Calculated properties

Within vdW-DF2, Sn3Si6C (Imm2) is found to have a mean density of states in a window of roughly ±0.2 eV centred on EF of 0.143 states/eV per atom. Au2Te2S (C2/m) was studied in r2SCAN+SOC, where its mean density of states in a window of roughly ±0.2 eV centred on EF equals 0.238 states/eV per atom. Within r2SCANh, cotunnite SrF2 is found to have a calculated minimum vertical band gap of 9.143 eV. Within GW (G0W0@PBE), SrZrN2 (P4/nmm) (lattice fixed to that of SrTiN2) is found to have a calculated energy band gap of 1.9 eV.